Calculations on one NO molecule in organosilicate glass (SiCOH) with one methyl group to each Si (modelled as Si22C22O33H66) (at one cell's bottleneck, centred 1.57 Å from the nearest atom of the undisturbed glass, closest contact N to H 2.27 Å, at the transition state) with r2SCAN+rVV10 (remark: the glass is a bond-switching model; the search can miss sites where the gas takes an electron or reacts; what the saddle joins is unconfirmed; the top is approximate, as no saddle converged) yield a harmonic vibrational frequency of the guest's highest mode with the glass atoms frozen of 1970 cm-1, an ω_harm of the guest (2nd highest mode, fixed host) of 220 cm-1, a 3rd highest harmonic vibrational wavenumber of the guest in the rigid glass of 170 cm-1, a 4th largest harmonic wavenumber of the guest species with the host immobilized of 120 cm-1 and a 5th largest harmonic wavenumber of the guest species with the host immobilized of 100 cm-1.

Calculations on one triplet O2 molecule in amorphous Al3O3N (at one cell's lowest site, centred 1.72 Å from the nearest atom of the undisturbed glass, closest contact O to Al 1.98 Å, at rest) with r2SCAN+rVV10 (remark: a learned potential made the glass; bonds of the glass change; the search can miss sites where the gas takes an electron or reacts; the gas is partly an ion, which semilocal DFT favours; some of the gas's spin passes to the glass) yield a harmonic vibrational frequency of the guest's highest mode with the glass atoms frozen of 1190 cm-1, an ω_harm of the guest (2nd highest mode, fixed host) of 450 cm-1, a 3rd highest harmonic vibrational wavenumber of the guest in the rigid glass of 350 cm-1, a 4th largest harmonic wavenumber of the guest species with the host immobilized of 290 cm-1, a 5th largest harmonic wavenumber of the guest species with the host immobilized of 210 cm-1 and a 6th largest harmonic wavenumber of the guest species with the host immobilized of 180 cm-1.